compound & space group & case & theory & vertical distance above the unrelaxed terrace plane [Å] & shortest Bi-Cu interatomic distance [Å] \\
\hline
Cu (copper) & Fm-3m & Bi impurity on the (100) surface, one terrace-adsorbed Bi atom per 7.6 Å of ledge, on an unreconstructed vicinal (9 -1 1) face with ledges along [011] and terraces 11.4 Å across & DFT-PBEsol & 1.88 & 2.63 \\